When the (11-20) surface of HfNbCN (P3m1) (9.3 Å film) is calculated with PBE, the near-Fermi-level density of states (DOS, window half-width ≈ 0.2 eV) is 0.527 states/eV per atom.
When the OsLiO₃ (11-20) surface (No. 167) (t_film = 10.2 Å) is calculated with PBEsol, the near-Fermi-level density of states (DOS, window half-width ≈ 0.2 eV) is 0.444 states/eV per atom.
When an ultrathin sheet of NbSe₂ (No. 194) (3-layer stack) is calculated with PBE, the near-Fermi-level density of states (DOS, window half-width ≈ 0.2 eV) is 0.855 states/eV per atom.
We ran PBEsol on the (010) surface of ZrTiSi4 (P21/m) (7.3 Å film) and found that its near-Fermi-level density of states (DOS, window half-width ≈ 0.2 eV) is 0.449 states/eV per atom.
We ran PBE on the PbBa (100) surface (No. 63) (t_film = 5.3 Å) and found that its near-Fermi-level density of states (DOS, window half-width ≈ 0.2 eV) is 1.423 states/eV per atom.
When the (110) surface of Cu3Zn (Pmmm) (4.2 Å film) is calculated with PBE (remark: doubtful), the near-Fermi-level density of states (DOS, window half-width ≈ 0.2 eV) is 0.406 states/eV per atom.
We ran WC on the NbTiSiGe (010) surface (No. 8) (t_film = 5.4 Å) and found that its near-Fermi-level density of states (DOS, window half-width ≈ 0.2 eV) is 0.577 states/eV per atom.
When the Ni₂YSi₂ (100) surface (No. 139) (t_film = 6.0 Å) is calculated with LDA, the near-Fermi-level density of states (DOS, window half-width ≈ 0.2 eV) is 0.624 states/eV per atom.
We ran revPBE on the ω-Hf (0001) surface (t_film = 7.1 Å) and found that its near-Fermi-level density of states (DOS, window half-width ≈ 0.2 eV) is 0.898 states/eV per atom.
When the (010) surface of TiTaSi4 (Amm2) (5.3 Å film) is calculated with PBE, the near-Fermi-level density of states (DOS, window half-width ≈ 0.2 eV) is 0.627 states/eV per atom.
When the CdCoIrSi (110) surface (No. 99) (t_film = 4.0 Å) is calculated with PBEsol, the near-Fermi-level density of states (DOS, window half-width ≈ 0.2 eV) is 1.166 states/eV per atom, the spin polarisation near the Fermi level is -45.18 % and the maximum atom-resolved spin moment is 1.331 μB.
We ran LDA on the Pt₂ThSi₂ (100) surface (No. 129) (t_film = 8.5 Å) and found that its near-Fermi-level density of states (DOS, window half-width ≈ 0.2 eV) is 0.609 states/eV per atom.
When the L10 NiCo (110) surface (t_film = 10.3 Å) is calculated with PBEsol, the near-Fermi-level density of states (DOS, window half-width ≈ 0.2 eV) is 1.240 states/eV per atom and the maximum atom-resolved spin moment is 1.886 μB.
When NbTiO₄ (No. 119) is calculated with LDA, the near-Fermi-level density of states (DOS, window half-width ≈ 0.2 eV) is 0.687 states/eV per atom, the spin polarisation near the Fermi level is 15.24 % and the maximum atom-resolved spin moment is 0.136 μB.
When the hcp Cu (10-11) surface (t_film = 3.9 Å) is calculated with LDA, the near-Fermi-level density of states (DOS, window half-width ≈ 0.2 eV) is 0.355 states/eV per atom.
We ran PW91 on the MoSiC₂ (11-20) surface (No. 156) (t_film = 9.4 Å) and found that its near-Fermi-level density of states (DOS, window half-width ≈ 0.2 eV) is 0.402 states/eV per atom.
When the SiC (10-10) surface (No. 194) (t_film = 12.5 Å) is calculated with PW91, the near-Fermi-level density of states (DOS, window half-width ≈ 0.2 eV) is 0.377 states/eV per atom.
We ran r²SCAN on Zr3MoN4 (P-6m2) and found that its near-Fermi-level density of states (DOS, window half-width ≈ 0.2 eV) is 0.525 states/eV per atom.
When the (11-20) surface of ZnSiSb2 (R3m) (10.7 Å film) is calculated with r2SCAN+SOC, the near-Fermi-level density of states (DOS, window half-width ≈ 0.2 eV) is 0.194 states/eV per atom.
We ran LDA on an ultrathin sheet of 3R-TaS₂ (2-layer stack) and found that its near-Fermi-level density of states (DOS, window half-width ≈ 0.2 eV) is 0.744 states/eV per atom.
When ordered Zr₀.₅Ti₀.₅Si (No. 31) is calculated with PBEsol, the near-Fermi-level density of states (DOS, window half-width ≈ 0.2 eV) is 0.291 states/eV per atom.
When the ordered Ga₀.₄Al₀.₆ (010) surface (No. 12) (t_film = 10.3 Å) is calculated with r²SCAN (remark: doubtful), the near-Fermi-level density of states (DOS, window half-width ≈ 0.2 eV) is 0.459 states/eV per atom.
We ran PBE+D3(BJ) on an ultrathin sheet of Mo₂W₂STe₇ (No. 6) (2-layer stack) and found that its near-Fermi-level density of states (DOS, window half-width ≈ 0.2 eV) is 0.316 states/eV per atom.
We ran BLYP on the NiCoFe₂ (110) surface (No. 123) (t_film = 4.0 Å) (remark: doubtful: the cells may differ in a second way, such as a distortion that only some of them made, so their differences needn't come from the stated change) and found that its near-Fermi-level density of states (DOS, window half-width ≈ 0.2 eV) is 0.795 states/eV per atom, its spin polarisation near the Fermi level is -59.55 % and its maximum atom-resolved spin moment is 2.903 μB.
When a (100) slab of WTa (thickness t ≈ 11 Å) is calculated with WC, the near-Fermi-level density of states (DOS, window half-width ≈ 0.2 eV) is 1.070 states/eV per atom.
When Ru2IrCo (I4/mmm) is calculated with PBE, the near-Fermi-level density of states (DOS, window half-width ≈ 0.2 eV) is 1.263 states/eV per atom and the Fermi velocity averaged over the Fermi surface is 4.094 10⁵ m/s.
We ran PBE on Al₃Ni₂Co (No. 65) and found that its near-Fermi-level density of states (DOS, window half-width ≈ 0.2 eV) is 0.597 states/eV per atom.
We ran PBE+U on TmMg₃ (No. 221) and found that its near-Fermi-level density of states (DOS, window half-width ≈ 0.2 eV) is 0.726 states/eV per atom, its Fermi velocity averaged over the Fermi surface is 6.101 10⁵ m/s, its spin polarisation near the Fermi level is 0.49 % and its maximum atom-resolved spin moment is 1.024 μB.
When a sheet of HfTaSe4 (C2/m) (1 layer) is calculated with PBE+D3(BJ) (remark: doubtful), the near-Fermi-level density of states (DOS, window half-width ≈ 0.2 eV) is 0.385 states/eV per atom.
When the Al₂CoRh (110) surface (No. 123) (t_film = 8.3 Å) is calculated with WC, the near-Fermi-level density of states (DOS, window half-width ≈ 0.2 eV) is 0.519 states/eV per atom, the spin polarisation near the Fermi level is -18.52 % and the maximum atom-resolved spin moment is 0.401 μB.
When the C40 NbSi₂ (0001) surface (No. 180) (t_film = 10.9 Å) is calculated with rSCAN, the near-Fermi-level density of states (DOS, window half-width ≈ 0.2 eV) is 0.701 states/eV per atom.
We ran LDA on the AgCo (11-20) surface (No. 187) (t_film = 7.9 Å) and found that its near-Fermi-level density of states (DOS, window half-width ≈ 0.2 eV) is 1.057 states/eV per atom, its spin polarisation near the Fermi level is -65.28 % and its maximum atom-resolved spin moment is 1.641 μB.